Simulation summary

We ran r²SCAN on tetragonal PdSi₂V₂ (P4/mbm) and found that its lattice parameter a is 6.257 Å, its unit-cell edge length c is 3.404 Å, its D_calc is 6.590 g/cc, its mean NN distance is 2.401 Å, its shortest bond length from Pd to its first coordination sphere is 2.450 Å and its maximum distance from Pd to its first-shell neighbors is 2.450 Å. We ran HSE on WRu3CoSi5 (P4mm) (+2.4% biaxial strain in the (001) plane) and found that its electronic density of states near the Fermi level (within about 0.2 eV) is 0.395 states/eV per atom, its strain-induced change in total energy is 21.95 meV atom⁻¹ and its average in-plane stress (σ_xx + σ_yy)/2 (tensile > 0) is 11.12 GPa. When Fe2Mn2Pd3 (R3m) is calculated with r²SCAN (remark: not the ground state), the electronic density of states near the Fermi level (within about 0.2 eV) is 0.524 states/eV per atom, the electron spin polarization in an energy window around E_F is -44.17 % and the largest local spin magnetic moment μ_spin is 3.850 μ_B. When tetragonal AuCu₉Ni₂ (P4/mmm) is calculated with PBEsol+SOC, the electronic density of states near the Fermi level (within about 0.4 eV) is 0.512 states/eV per atom. When monoclinic B₂Fe₅ (C2/c) is calculated with r²SCAN, the electronic density of states near the Fermi level (within about 0.4 eV) is 0.494 states/eV per atom, the electron spin polarization in an energy window around E_F is -32.62 % and the largest local spin magnetic moment μ_spin is 2.670 μ_B. When tetragonal Co₄NiRuTi₄ (P4/mmm) ((001)-plane biaxial strain: -1.5%) is calculated with PET-OMat-S (machine-learned potential), the cell volume per atom is 12.7 Å^3/atom. When monoclinic Cd₃MgSe₆Zn₂ (Cm) ((001)-plane biaxial strain: -1%) is calculated with r²SCAN, the cell volume per atom is 26.1 Å^3/atom. We ran DFT-LDA on orthorhombic CoCuS₄Sn (Imma) (remark: doubtful: it includes the strain energy of another functional's geometry) and found that its formation enthalpy is -0.54 eV per atom. When triclinic Cl₁₀H₆Pb₄Si₄ (P1̄) (under an applied pressure of 1.5 GPa) is calculated with HSE06+D3, the maximum distance from Pb to its first-shell neighbors is 1.760 Å and the ΔV/V is -17.19 %. We ran HSE on Sm2CrMoO8 (I-4m2) (+3% uniaxial strain along [001]) (remark: doubtful: the run may have ended in a false, metastable or unconverged electronic or spin state) and found that its electronic density of states near the Fermi level (within about 0.4 eV) is 0.390 states/eV per atom, its electron spin polarization in an energy window around E_F is 98.80 % and its largest local spin magnetic moment μ_spin is 5.412 μ_B. We ran r²SCAN on orthorhombic AsB₄BiSb₂ (Amm2) and found that its cell volume per atom is 17.6 Å^3/atom. We ran GGA-PBEsol on tetragonal MnSe₄TeZn₄ (I4̄) and found that its cell volume per atom is 23.8 Å^3/atom. When tetragonal AgLi₂RbTe₂ (P4mm) is calculated with vdW-DF, the cell volume per atom is 31.5 Å^3/atom. When tetragonal CoIr₉Ru₂ (P4/mmm) ((001)-plane biaxial strain: -2.4%) is calculated with MS1 (remark: doubtful), the largest local spin magnetic moment μ_spin is 1.569 μ_B. We ran rev-vdW-DF2 on triclinic ordered NbMo₀.₅W₀.₅S₃Se (P1) ((001)-plane biaxial strain: -3%) and found that its computed electronic band gap is 0.00 eV. When orthorhombic ordered Cd₀.₅Zn₀.₅Se (Amm2) is calculated with AM05, the electronic density of states near the Fermi level (within about 0.2 eV) is 0.119 states/eV per atom. When orthorhombic Bi₃CdCsMg₃ (Pmm2) is calculated with r²SCAN, the formation enthalpy is -0.43 eV per atom. We ran DFT-LDA on monoclinic Co₂TaV (P2₁/m) and found that its electronic density of states near the Fermi level (within about 0.2 eV) is 0.737 states/eV per atom. When TiV3SSe7 (Pm) is calculated with r2SCAN+D3(BJ), the net magnetic moment μ is 0.26 μB/atom. We ran r2SCAN+rVV10 on tetragonal carbon diselenide (CSe₂) (P4₂/mnm) and found that its lowest Γ-point phonon frequency excluding acoustic modes (imaginary reported as negative) is 33.97 1/cm. We ran r²SCAN on tetragonal Al₂Fe₂Ir₂MnTi (P4̄m2) (P4̄m2-ordered, unlike-pair fraction 67%) (remark: doubtful: it includes the strain energy of another functional's geometry) and found that its energy relative to the P4̄m2 ordering with 100% unlike pairs is 5.004 meV atom⁻¹. When triclinic C₄H₁₀O (P1) (under an applied pressure of 6 GPa) is calculated with HSE06+D3(BJ), the lowest Γ-point phonon frequency excluding acoustic modes (imaginary reported as negative) is 105.1 1/cm. When double perovskite Cl₆Cs₂NaSm is calculated with r²SCAN, the net magnetic moment μ is 0.50 μB/atom. When Co2IrAl4 (R-3m) is calculated with r²SCAN, the electronic density of states near the Fermi level (within about 0.2 eV) is 0.587 states/eV per atom, the Voigt–Reuss–Hill shear modulus is 98.60 GPa, the VRH-averaged elastic modulus E is 247.6 GPa, the C11 is 323.1 GPa, the C12 is 109.0 GPa and the C13 is 86.67 GPa. We ran SevenNet-l3i5 (machine-learned potential) on monoclinic BGa₃P₂Sb₂ (Cm) (remark: without LO-TO splitting) and found that its highest Γ-point phonon frequency is 611 1/cm. We ran DSH on cubic H₆Rb₃Rh (Fm3̄m) (under an applied pressure of 3 GPa) and found that its computed electronic band gap is 6.27 eV. When Li7Ni2 (P-31m) is calculated with r²SCAN, the cell volume per atom is 14.3 Å^3/atom. When monoclinic HfSTe (P2/m) is calculated with optB88-vdW (remark: doubtful: it includes the strain energy of another functional's geometry), the energy difference ΔE with respect to the R3̄m phase is -3.93 meV atom⁻¹. When triclinic Ag₂Ga₂MgY₂ (P1) (Cm-type ordering) is calculated with PET-OMat-S (machine-learned potential), the energy relative to the ordered C2/m structure is 43.09 meV atom⁻¹. When AlGeTaO6 (P42nm) is calculated with SevenNet-0 (machine-learned potential), the formation enthalpy is -2.50 eV per atom. We ran GGA-PBEsol on Sr2ScTaO6 (P4/mmm) (+1% uniaxial strain along [001]) and found that its strain-induced change in total energy is 1.000 meV atom⁻¹ and its tension-positive uniaxial stress is 2.715 GPa. We ran GGA-PBEsol on tetragonal InNp₂Rh₂ (P4/mbm) and found that its electronic density of states near the Fermi level (within about 0.2 eV) is 2.610 states/eV per atom, its electron spin polarization in an energy window around E_F is 74.98 % and its largest local spin magnetic moment μ_spin is 3.119 μ_B.